Computed values

crystal  functional  remark  0 K thermochemical threshold energy [eV]
gas-phase dissociative ionization e⁻ + WF6(NMe3) → WF5(NMe3)⁺ + F + 2 e⁻  ωB97M-V//ωB97X-D3(BJ)  not checked against measurements  11.59
appearance of O⁺ from gaseous MoO2I2 under electron impact (co-products: MoOI2 + 2 e⁻)  CCSD(T)//ωB97X-D3(BJ)  not checked against measurements; a large triples correction  19.63